Computed values

| formula | symmetry | system | method | remark | substitution energy [eV] |
|---|---|---|---|---|---|
| NiSnSb | R-3m | bismuth substitutional on antimony (Bi_{Sb}), 1 out of 8 | DFT-HSE06 | - | 0.2 |
| InAl5 | P4/mmm | silicon substitutional on aluminum (Si_{Al}) (site 1 of 3), 1 out of 20 | DFT (LDA) | doubtful: it includes the strain energy of another functional's geometry | 0.2 |
| Fe2CoAl | F-43m | germanium substitutional on aluminum (Ge_{Al}), 1 out of 8 | DFT-r2SCAN | doubtful | 0.4 |
| ditantalum silicide | I4/mcm | vanadium substitutional on silicon, 1 out of 8 | r2SCAN+SOC | - | 2.4 |